crystal; space group; method; result; expt.
rhombohedral KLi6AsSe2; R-3m; r2SCAN meta-GGA; "density 2.87 g/cm³; energy above competing phases 39 meV/atom; cohesive energy 2.97 eV/atom"; -
tetragonal SrV2P2; I4/mmm; GGA-PBE; "density 4.55 g/cm³; energy above competing phases 75 meV/atom; cohesive energy 4.74 eV/atom; states at Fermi level 0.62 per eV per atom"; -
hexagonal CsScCl3; P63/mmc; r2SCAN+U; "density 3.26 g/cm³; energy above competing phases 9 meV/atom; states at Fermi level 0.39 per eV per atom"; -
CrVO4-type AlPO4; -; GGA-PBE; "density 3.36 g/cm³; energy above competing phases 102 meV/atom; cohesive energy 5.76 eV/atom"; AlPO4 (berlinite, P3121): density 2.62 g/cm³ (calculated from X-ray cell)
tetragonal YRh4Si2; P42/mnm; GGA-PBE; "density 8.44 g/cm³; energy above competing phases 65 meV/atom; cohesive energy 6.06 eV/atom; states at Fermi level 0.51 per eV per atom"; -
trigonal Cu2MgS2; P-3m1; r2SCAN+rVV10; "density 4.69 g/cm³; energy above competing phases 61 meV/atom; cohesive energy 4.00 eV/atom"; -
hexagonal KNb(CN)3; P-6m2; r2SCAN meta-GGA; "density 2.49 g/cm³; energy above competing phases 681 meV/atom; cohesive energy 5.43 eV/atom; states at Fermi level 0.14 per eV per atom"; -
trigonal Sc3Al2N4; P3m1; r2SCAN meta-GGA; "density 3.80 g/cm³; energy above competing phases 153 meV/atom; cohesive energy 5.95 eV/atom; states at Fermi level 0.16 per eV per atom"; -
La2Ir9Be4Pb2; P6/mmm; r2SCAN meta-GGA; "density 13.68 g/cm³; energy above competing phases 196 meV/atom; cohesive energy 5.81 eV/atom; states at Fermi level 0.48 per eV per atom"; -
Mn3GaV2O8; P1; r2SCAN meta-GGA; "density 5.07 g/cm³; energy above competing phases 30 meV/atom; cohesive energy 5.43 eV/atom"; -
orthorhombic LiOH·2H2O; Ama2; r2SCAN+rVV10; "density 1.44 g/cm³; energy above competing phases 16 meV/atom; cohesive energy 3.69 eV/atom"; -
cubic NpAl2; Fd-3m; r2SCAN meta-GGA; "density 7.97 g/cm³; energy above competing phases -95 meV/atom; cohesive energy 4.29 eV/atom; states at Fermi level 0.56 per eV per atom"; density 8.189 g/cm³ (X-ray density)